Calculated properties

CCSD(T) with measured sublimation enthalpies run on reaction Rh(MeCp)(chd)(g) + 6 NH3(g) → Rh(s) + C6H6(g) + 6 HCN(g) + 21/2 H2(g), chd: 1,3-cyclohexadiene finished: heat of reaction at 298 K (ΔH) = 9.84 eV
HSE06-D3(BJ)//r²SCAN+rVV10 with a ωB97M-V cluster correction run on β-Si3N4(0001) slab with 6.0 NH2 and 6.0 NH surface sites per nm², reaction N-SiH2(NMe2)* + NH3 → N-SiH2(NH2)* + HNMe2 (co-reactant's ligand exchange; following N-H* + SiH2(NMe2)2 → N-SiH2(NMe2)* + HNMe2; the grafted Si is bonded to one NH of the surface), A_cell = 1.50 nm² (remark: r2SCAN+rVV10 missed its lab check on barriers) finished: transition-state energy above the adsorbed reactants = 1.55 eV, ΔE‡ relative to separated reactants = 1.28 eV, reverse barrier height measured from the adsorbed product state = 1.41 eV
PW6B95-D3(BJ)//ωB97X-D3(BJ) run on gas-phase adduct of Mo(C6H6)(CO)2 with HCl preceding oxidative addition to form MoH(C6H6)Cl(CO)2, spin singlet (remark: not checked against measurements) finished: ΔH(298 K) relative to separated reactants = -55.1 kJ/mol
transition-state theory with Eckart tunneling on PBE0-D3(BJ)//ωB97X-D3(BJ) run on gas-phase protolysis Co(EtCp)2 + HI → Co(EtCp)I + EtCpH, EtCpH: 1-ethylcyclopentadiene (remark: the same calculation in ωB97M-V missed its lab check on rates; needs a change of spin, so may be far slower) finished: log10 of the high-pressure-limit rate constant (cm³ molecule⁻¹ s⁻¹) at 100 °C on the quartet surface = -19.2, log10 of the high-pressure-limit rate constant (cm³ molecule⁻¹ s⁻¹) at 200 °C on the quartet surface = -17.9, log10 of the high-pressure-limit rate constant (cm³ molecule⁻¹ s⁻¹) at 300 °C on the quartet surface = -17.1, log10 of the high-pressure-limit rate constant (cm³ molecule⁻¹ s⁻¹) at 400 °C on the quartet surface = -16.5